First-principles data

## MoPt3 [Pmmn, orthorhombic], (011) surface
r²SCAN results
E_surf: 2.3 J m⁻²

## LuHgIn [P-62m, hexagonal], (0001) surface
r²SCAN results
E_surf: 0.9 J m⁻²

## Mo3Al2C [P4132], (310) surface
r²SCAN results
E_surf: 2.4 J m⁻²

## TiV4W [F-43m, cubic], (311) surface
r²SCAN results
E_surf: 2.6 J m⁻²

## BaPd2O4 [I41/a, tetragonal], (001) surface
r²SCAN results
E_surf: 1.0 J m⁻²

## Ni3O(OH)4 [Pnma, orthorhombic], (001) surface
r²SCAN results
E_surf: 0.4 J m⁻²

## Dy2TeSe2 [Pnma], (100) surface
r2SCAN+rVV10 results
E_surf: 0.7 J m⁻²

## Ca2HgZnS4 [I-4, tetragonal], (102) surface
r²SCAN results
E_surf: 0.5 J m⁻²

## PuNi3-type YIr3, (01-12) surface
r²SCAN results
E_surf: 2.1 J m⁻²

## GeS2 [Fdd2, orthorhombic], (110) surface
r²SCAN results
E_surf: 0.3 J m⁻²

## Zn4Sn2O7(O3) [Imm2], (101) surface
r²SCAN results
E_surf: 0.7 J m⁻²

## InGa3O6 [Cm, monoclinic], (010) surface
r²SCAN results
E_surf: 1.4 J m⁻²

## SrNb2O6 [P21/c], (011) surface
r²SCAN results
E_surf: 1.0 J m⁻²

## Bi3TaO7 [P-1, triclinic], (110) surface
r2SCAN+rVV10 results
E_surf: 0.7 J m⁻²

## Mn3Ni7Ge2 [I4/mmm, tetragonal], (001) surface
r²SCAN results
E_surf: 1.9 J m⁻²

## NaInTe2 [I4/mcm], (100) surface
r2SCAN+rVV10 results
E_surf: 0.3 J m⁻²